{"compound": "BaPtGa", "space_group": "P213", "system": "(001) surface, 10.2 Å film", "method": "r2SCAN+rVV10+SOC", "density of states within about 0.2 eV of the Fermi energy [states/eV per atom]": 0.464}
{"compound": "ferroelectric NbLiO₃", "space_group": "R3c", "system": "Si substitutional on Li, 1 in 8", "method": "AM05", "remark": "doubtful: it includes the strain energy of another functional's geometry", "substitution energy E_sub [eV]": 2.44}
{"compound": "Mo", "space_group": "Pm3̄n", "system": "(001) facet, 10.6 Å film", "method": "MS0", "calculated energy band gap [eV]": 0.00, "measured": "bulk Mo (Im-3m): band gap = 0 eV (a metal, no gap)"}
{"compound": "Cd₄Mg₄S₄Te₃Se", "space_group": "I4/mmm", "method": "r²SCAN", "calculated energy band gap [eV]": 0.00}
{"compound": "Mo₄Zr", "system": "thin (100)-oriented layer, about 7 Å thick ({210} on the underlying cubic axes), with Cr for the outermost Mo", "method": "PBEsol", "remark": "doubtful", "density of states within about 0.2 eV of the Fermi energy [states/eV per atom]": 1.115}
{"compound": "MgGeO₃", "system": "thin (110)-oriented layer, about 8 Å thick, with Se for the outermost O", "method": "PBEsol", "mean distance to the closest neighbouring atom [Å]": 1.964, "thickness excluding van der Waals radii [Å]": 9.009, "substituent–host NN distance in the slab [Å]": 2.318}
{"compound": "ordered Ta₀.₃₇₅Nb₀.₆₂₅P", "space_group": "P1", "system": "Si substitutional on P (site 1 of 5), 1 in 16", "method": "optB88-vdW", "calculated highest occupied to lowest unoccupied eigenvalue gap [eV]": 0.000}
{"compound": "SnSr₄S₅", "space_group": "I4/m", "method": "PBEsol", "remark": "doubtful", "spectral reflectance at 589 nm [%]": 15.18, "refractive index at 589 nm": 2.276, "extinction coefficient at 589 nm": 0.003}
{"compound": "TaTi₂Sc₃N₆", "space_group": "C2/m", "system": "W substitutional on Ti, 1 in 6", "method": "MACE-MPA-0 (machine-learned potential)", "substitution energy E_sub [eV]": 2.99}
{"compound": "Mn₂Y₃Ge₇", "space_group": "P2/m", "system": "neutral Mn vacancy, 24-atom cell", "method": "HSE06", "density of states within about 0.4 eV of the Fermi energy [states/eV per atom]": 0.371, "spin polarization near the Fermi level [%]": -23.33, "net spin magnetization integrated over the cell [μB]": 9.624, "largest single-site spin moment (m_max) [μB]": 3.736}
{"compound": "HgCd₃S₃Se", "space_group": "Cm", "system": "Au substitutional on Hg, 1 in 4", "method": "r2SCAN+D3(BJ)", "remark": "doubtful: the moment doesn't fit the electron count, so bands are partly filled on this k-mesh", "calculated maximum gap around the Fermi energy [eV]": 0.515, "calculated highest occupied to lowest unoccupied eigenvalue gap [eV]": 0.000}
{"compound": "LaIrPdGa2", "space_group": "P4/nmm", "method": "HSE06", "density of states within about 0.4 eV of the Fermi energy [states/eV per atom]": 0.600}